Computed values

transition-state theory on RPBE with PBEsol's prefactor predicts that isolated Mg(ads) at step B (triangular microfacet) of Ti(0001) (remark: the same calculation in r2SCAN+rVV10 missed its lab check on barriers) has a hopping rate per path along the step edge, at its foot, at 25 °C of 6e+10 s⁻¹ and a hopping rate per path along the step edge, at its foot, at 100 °C of 1.3e+11 s⁻¹.